Simulation summary

Mo(110), with half a layer of O in threefold hollows (2×1), Al atom (in C4H10Al; bonded to 2 C, and to 2 O of the surface) of reacted AlEt3 (split into C4H10Al (on O) and C2H5 (on Mo)), coverage 0.89 per nm²; r2SCAN+rVV10 (remark: other products may be lower); r(Al-C): 1.97 Å; d(Al–O_surf): 1.87 Å; z coordinate relative to the highest non-hydrogen atom of the slab without adsorbate: 1.5 Å
bare (10$\bar{1}$0) β-Si$_{3}$N$_{4}$, Al atom (in CH3Al; bonded to C, and to 3 N of the surface) of reacted AlMe2Cl (split into CH3Al (on N), CH3 (on Si) and Cl (on Si)), coverage 0.76 per nm²; r2SCAN+rVV10 (remark: other products may be lower); r(Al-C): 1.92 Å; min. Al-N bond length (to surface): 1.84 Å; longest Al–N bond length to the surface: 2.22 Å; z coordinate relative to the highest non-hydrogen atom of the slab without adsorbate: 1.1 Å